DFT results

Calculations on Fr2NaInCl6 (Fm-3m) with r2SCAN + spin-orbit coupling yield a valence spin splitting of 0.00 meV, a valence spin splitting coefficient α of 0.00 eV Å, a conduction spin splitting of 0.00 meV and a conduction spin splitting coefficient α of 0.00 eV Å.